- Al3 In1 Sb4 (Pmm2, No. 25), +1.6% uniaxial strain along [100]: GGA-PBEsol (remark: doubtful) average high-frequency dielectric constant 13.18, directionally averaged long-wavelength refractive index 3.631
- Pb3 S4 Sr1 (R-3m, No. 166), +0.5% uniaxial strain along [1-100]: r²SCAN (remark: doubtful) average high-frequency dielectric constant 9.125, directionally averaged long-wavelength refractive index 3.021
- Cd1 F6 Pb1 (R-3, No. 148): N12 average high-frequency dielectric constant 2.550, directionally averaged long-wavelength refractive index 1.597, optical anisotropy Δn (ne − no) 0.036
- Hg1 S1 Se4 Zn4 (I-4m2, No. 119): GGA-PBEsol (remark: doubtful) average high-frequency dielectric constant 8.432, directionally averaged long-wavelength refractive index 2.904
- Cl1 Cs1 H1 Rb1 (R3m, No. 160): r2SCAN+D3(BJ)-ATM average high-frequency dielectric constant 2.507, directionally averaged long-wavelength refractive index 1.583, optical anisotropy Δn (ne − no) 0.004
- Cu2 La1 Lu1 O2 Te2 (P4mm, No. 99): PBEsol+U average high-frequency dielectric constant 9.373, directionally averaged long-wavelength refractive index 3.062
- Hf2 S5 Se1 Zr1 (Cm, No. 8): GGA-PBEsol (remark: doubtful) average high-frequency dielectric constant 11.79, directionally averaged long-wavelength refractive index 3.434
- magnesium indium telluride (I-42m, No. 121): r²SCAN (remark: doubtful) average high-frequency dielectric constant 7.529, directionally averaged long-wavelength refractive index 2.744